Computed values

| Formula | Case | Functional | Remark | Result |
|---|---|---|---|---|
| hydroxylated α-Al2O3(0001), with 15.3 bridging OH per nm² | reaction O-H* + O-Zn(OH)* → (O)2Zn* + H2O (condensation; following O-H* + ZnMe2 → O-ZnMe* + CH4 and then O-ZnMe* + H2O → O-Zn(OH)* + CH4; the grafted Zn is bonded to one O and two OH of the surface), 1.37 nm² cell | r2SCAN+rVV10 | - | TS bond length of the new H-O bond 1.24 Å; saddle-point distance R(O···H) of the bond broken in the reaction 1.23 Å; saddle-point distance R(Zn···O) of the bond broken in the reaction 1.95 Å; lower limit on ν_i of the TS imaginary mode 703 cm⁻¹ |
| hydroxylated ZrO2(001) of the monoclinic phase, with 7.5 bridging OH groups per nm² | reaction O-Ti(OiPr)3* + H2O → O-Ti(OH)(OiPr)2* + iPrOH (co-reactant's ligand exchange; following O-H* + Ti(OiPr)4 → O-Ti(OiPr)3* + iPrOH; the grafted Ti is bonded to two O and one OH of the surface), 1.07 nm² cell | r2SCAN+rVV10 | - | TS bond length of the new H-O bond 0.99 Å; TS bond length of the new Ti-O bond 2.45 Å; saddle-point distance R(O···H) of the bond broken in the reaction 1.68 Å; saddle-point distance R(Ti···O) of the bond broken in the reaction 2.28 Å |
| hydroxylated rutile SnO2(110) (4.7 terminal OH nm⁻², 4.7 bridging OH nm⁻²) | reaction OH* + AcOH → OAc* + H2O (surface group's replacement), 1.29 nm² cell | r2SCAN+rVV10 | sensitive to the slab's thickness | transition-state interatomic distance of the H–O bond made in the reaction 1.16 Å; transition-state interatomic distance of the Sn–O bond made in the reaction 2.42 Å; R(O-H) in the transition-state geometry, bond broken 1.25 Å; R(Sn-O) in the transition-state geometry, bond broken 2.30 Å; minimum possible magnitude of the imaginary frequency at the saddle point 274 cm⁻¹ |
| OH-functionalized amorphous SiO2 (4.1 groups/nm²) | reaction O-H* + O-Al(OiPr)2* → (O)2Al(OiPr)* + iPrOH (later ligand exchange; following O-H* + Al(OiPr)3 → O-Al(OiPr)2* + iPrOH; the grafted Al is bonded to one O and one OH of the surface), 1.45 nm² cell | r2SCAN+rVV10 | one patch of a glass that a learned potential made | TS bond length of the new H-O bond 1.23 Å; saddle-point distance R(O···H) of the bond broken in the reaction 1.19 Å; saddle-point distance R(Al···O) of the bond broken in the reaction 1.81 Å; lower limit on ν_i of the TS imaginary mode 793 cm⁻¹ |
| Si(100)-(2×1), with one H on each dimer atom | reaction Si-H* + Cu(acac)2 → Si-Cu(acac)* + Hacac (ligand exchange on a hydrogen-ended surface), 1.18 nm² cell | r2SCAN+rVV10 | crowded by its periodic images | transition-state interatomic distance of the H–O bond made in the reaction 1.47 Å; transition-state interatomic distance of the Cu–Si bond made in the reaction 2.39 Å; R(Si-H) in the transition-state geometry, bond broken 1.76 Å; TS bond length of the shorter of the two Cu–O bonds that are cleaved 1.96 Å; TS bond length of the longer of the two Cu–O bonds that are cleaved 2.78 Å; minimum possible magnitude of the imaginary frequency at the saddle point 841 cm⁻¹ |